Simulation summary

diamond cubic Si in Fd-3m, Ge on Si's site next to Zn on Si's site, charge +1, spin 3/2, about C3v symmetry, nucleus: Si with 3 Si at 2.34 Å and 1 Zn at 2.44 Å, 2.44 Å from the atom with the most spin, mean of 3 alike by PBEsol on HSE06 geometries (remark: the ground state is unsure; probably depends on the cell's size; sensitive to the k-mesh) -> local spin population from Voronoi analysis 0.167 electrons
4H-SiC, hydrogen–boron complex (H_i–B_C), 4H polytype, charge -1, spin 1/2, on the quasi-cubic site of C, about Cs symmetry, nucleus: C with 4 Si at 1.87 to 1.88 Å, 3.45 Å from the atom with the most spin by r²SCAN on HSE06 geometries (remark: this charge is never the stable one) -> local spin population from Voronoi analysis 0.024 electrons